DFT results

Compound; Symmetry; Case; Method; Ionization energy [eV]
Cu4ZrS4; I-42m; (001) surface, 5.3 Å film; DFT (LDA); 5.34